Calculated properties

Task: estimate the GGA-PBEsol result for Ga₉Ta₂Zr [C2/m, monoclinic].
Answer: formation energy per atom -0.35 eV atom⁻¹

Q: What does PBE+D3 give for the (110) facet of thortveitite-type In₂O₇Si₂ (film thickness 15.7 Å)?
A: The E_vac − E_CBM is 5.08 eV.

Q: What does PET-MAD-S 1.6 (machine-learned potential) give for the (001) facet of orthorhombic CuO₂Sr (film thickness 3.9 Å)?
A: The E_surf is 1.07 J/m².

Q: What does DFT-LDA give for the (11-20) facet of CoFe [P-6m2, hexagonal] (film thickness 4.9 Å) (remark: doubtful: it includes the strain energy of another functional's geometry)?
A: The E_surf is 4.02 J/m².